First-principles data

[r2SCAN] In7ScO12 (No. 146): shear elastic modulus = 70 GPa, E-modulus = 186 GPa
[LDA] Tc4GeAs6Te (Pm): shear elastic modulus = 77 GPa, E-modulus = 198 GPa
[r2SCAN+rVV10] Bi2Pb2Te5 (No. 164): shear elastic modulus = 16 GPa, E-modulus = 40 GPa
[r2SCAN] Au7Hf2Y (No. 123): shear elastic modulus = 50 GPa, E-modulus = 135 GPa
[r2SCAN] WHfCu6Te4Se4 (No. 216): shear elastic modulus = 23 GPa, E-modulus = 58 GPa
[r2SCAN] Mo2ZnO4 (No. 15): shear elastic modulus = 77 GPa, E-modulus = 203 GPa
[r2SCAN] tetragonal ReSi2: shear elastic modulus = 134 GPa, E-modulus = 340 GPa
[r2SCAN] ZrTi5N4 (C2/m): shear elastic modulus = 121 GPa, E-modulus = 305 GPa
[r2SCAN] Li7GaNb2O10 (P-1): shear elastic modulus = 71 GPa, E-modulus = 175 GPa
[r2SCAN] Zr8O3N2 (C2/m): shear elastic modulus = 104 GPa, E-modulus = 262 GPa
[r2SCAN] PtPdSe2 (No. 84): shear elastic modulus = 32 GPa, E-modulus = 87 GPa
[r2SCAN] ReWSrNaO8 (No. 82): shear elastic modulus = 24 GPa, E-modulus = 63 GPa